Computed values

We ran r2SCAN+rVV10 on an atomically thin sheet of Nb<sub>2</sub>PdS<sub>6</sub> (#12) (1 layer thick) and found that its ΔE<sub>f</sub> is -0.9 eV/atom.
We ran DFT-PBE on TiMoGeSi3 (C2) (remark: doubtful: it includes the strain energy of another functional's geometry) and found that its ΔE<sub>f</sub> is -0.4 eV/atom.
When Mn<sub>2</sub>ThGe<sub>2</sub> (#139) is calculated with DFT (r2SCAN) (remark: doubtful: it includes the strain energy of another functional's geometry), the ΔE<sub>f</sub> is -0.5 eV/atom.
We ran DFT-PBEsol on copper(I) sulfide (#96) and found that its ΔE<sub>f</sub> is -0.2 eV/atom. Measurements on Cu2S (chalcocite, P21/c) find a formation enthalpy of -79.5 kJ/mol (298.15 K).
When an atomically thin sheet of monoclinic indium monoselenide (#12) (1 layer thick) is calculated with DFT (r2SCAN) (remark: doubtful: it includes the strain energy of another functional's geometry), the ΔE<sub>f</sub> is -0.6 eV/atom.
When Mg<sub>3</sub>Se<sub>2</sub>S (#36) is calculated with DFT-PBEsol, the ΔE<sub>f</sub> is -1.3 eV/atom.
When B4PN3 (P-43m) is calculated with DFT-PBEsol, the ΔE<sub>f</sub> is -0.7 eV/atom.
When In<sub>2</sub>AuSb<sub>2</sub> (#13) is calculated with PET-OMAD-S (machine-learned potential), the ΔE<sub>f</sub> is -0.1 eV/atom.